Simulation summary

According to ωB97M-V//r2SCAN+rVV10, the reaction H* → H(g) (desorption of a radical) at a surface Si atom on H-covered 3C-SiC(001)-2×1 (1.52 nm² supercell) (remark: not checked against measurements) has a desorption energy of 3.97 eV.